First-principles data

With HSE06 ΔSCF on r2SCAN+rVV10 geometries, we obtain for an N atom (in H7HfIN3Si; bonded to 2 H and Hf; accepting an H bond from N; one of 2 alike) of the adsorbed product of the step Hf-N-H* + SiH2I2 → Hf-N-SiH2I* + HI (earlier: HfCl4 binds at N-H and loses Cl as HCl, then NH3 replaces the grafted group's Cl with NH2, releasing HCl (three times)) on β-Si$_3$N$_4$(0001) surface with 6.0 NH$_2$ and 6.0 NH groups per nm² (coverage 0.67 per nm²) (remark: its lab check passed, but had no case like this; the product may have lower forms) a N 1s BE (vs. E$_{vac}$ of the adsorbate-free surface, one-point calibration to experiment) of 400.77 eV and a N 1s core-level shift with respect to the substrate line of 0.34 eV.